Simulation summary

At the GGA-PBEsol level, HgMg₃Sr (No. 129) shows a net magnetic moment μ of 0.00 μB/atom.
At the HSE06 hybrid DFT level, K₂O₂STi (No. 15) shows an enthalpy of formation of -2.23 eV atom⁻¹.
According to r2SCAN meta-GGA, Al₂C₂Th (No. 194) has a width of the transparency window above the lowest plasmon of 0.13 eV, a hyperbolic window width ΔE of 0.00 eV, a chroma C* of 12, a CIELAB L* of 69, a CIE a* of 9 and a b* of 8.
At the r²SCAN+rVV10 level, InSCl (Pmmn) shows a net magnetic moment μ of 0.00 μB/atom.
According to r²SCAN+rVV10, AcH₃ (No. 176) has a calculated smallest direct gap of 3.58 eV.
According to r²SCAN+rVV10, for the best-conducting or the mean polarisation, GaOY (No. 129) has a first plasmon energy Ep (best-conducting or mean polarisation) of 4.66 eV.
At the GGA-PBE level, GaIrTi (No. 62) shows a density of 10.76 g/cm^3, an energy relative to competing phases of -8 meV atom⁻¹, an E_coh per atom of 5.73 eV atom⁻¹ and a density of states at the Fermi energy of 0.55 per eV per atom.
At the r2SCAN meta-GGA level, MgO₆Sb₂ (No. 149) shows an electron band mass of 0.26 m_0.
At the PBE0 level, LiTaOF4 (Imm2) shows an enthalpy of formation of -3.29 eV atom⁻¹.
At the GGA-PBEsol level, H₆RuY₂ (No. 225) shows an enthalpy of formation of -0.60 eV atom⁻¹.
According to r²SCAN+rVV10, for the best-conducting or the mean polarisation, O₂Tl₃Y₂ (No. 139) (wavelength: 633, thickness: 10) has a first plasmon energy Ep (best-conducting or mean polarisation) of 12.51 eV.
At the r²SCAN+rVV10 level, Cs2Li3I5 (C2/m) shows a net magnetic moment μ of 0.00 μB/atom.
At the HSE06 hybrid DFT level, rock salt BrCs (No. 225) shows a calculated smallest direct gap of 5.57 eV. Measurements on BrCs (Pm-3m) find a band gap of 7.3 eV.
At the rev-vdW-DF2 level, AsISn (No. 62) shows a net magnetic moment μ of 0.00 μB/atom.
According to r2SCAN meta-GGA, BiMg₂O₆V (No. 63) has an enthalpy of formation of -2.48 eV atom⁻¹.
According to r2SCAN meta-GGA, Be₂PdRh (No. 225) has a volume per atom of 10.8 Å³/atom.